First-principles data

Ti3WZn2 (P4/mmm), Hg substituting for Zn, 1 in 8
functional: vdW-DF2
density of states within about 0.4 eV of the Fermi energy: 0.909 states/eV per atom

rhombohedral Hf4V3Fe3W2 (R-3m)
functional: DFT (PBEsol)
density of states within about 0.4 eV of the Fermi energy: 1.164 states/eV per atom
spin polarisation near the Fermi level: -5.90 %
highest spin moment of any atom: 0.960 μB

Pt9Zn2In (P4/mmm), neutral Zn vacancy, 24-atom cell
functional: HSE06 hybrid DFT
density of states within about 0.4 eV of the Fermi energy: 0.619 states/eV per atom

tetragonal Ba4AgZn (P4/mmm), cadmium-for-zinc substitution (Cd_{Zn}), site fraction 1/4
functional: r2SCAN meta-GGA
density of states within about 0.4 eV of the Fermi energy: 0.989 states/eV per atom

Ag7Al (P-1), neutral Ag interstitial, 24-atom cell
functional: HSE06 hybrid DFT
density of states within about 0.4 eV of the Fermi energy: 0.223 states/eV per atom

tetragonal ThIrSi3 (I4mm), neutral silicon on the iridium site (Si_{Ir}), -2% biaxial strain in the (001) plane of the ordered structure, 25-atom supercell
functional: DFT (PBEsol)
density of states within about 0.4 eV of the Fermi energy: 0.470 states/eV per atom

ThPo2Br2 (C2/m)
functional: N12
remark: doubtful
density of states within about 0.4 eV of the Fermi energy: 0.191 states/eV per atom

Mg3ZrIr4 (P4/mmm), neutral Zr-on-Mg antisite (site 1 of 3), 32-atom cell
functional: DFT (PBEsol)
density of states within about 0.4 eV of the Fermi energy: 0.348 states/eV per atom

Hf3Zr2CN4 (R3m), neutral Hf vacancy (site 3 of 3), 30-atom cell
functional: SOGGA
density of states within about 0.4 eV of the Fermi energy: 0.220 states/eV per atom

alpha-Sr2VO4 (I4/mmm)
functional: vdW-DF2
density of states within about 0.4 eV of the Fermi energy: 0.301 states/eV per atom
spin polarisation near the Fermi level: 74.06 %
highest spin moment of any atom: 0.775 μB

NbTe2 (P63/mmc)
functional: OFR2
density of states within about 0.4 eV of the Fermi energy: 0.666 states/eV per atom

tetragonal CuO (P42/mmc), lead-for-copper substitution (Pb_{Cu}), dopant: Pb, 5%
functional: HSE06 hybrid DFT
density of states within about 0.4 eV of the Fermi energy: 0.332 states/eV per atom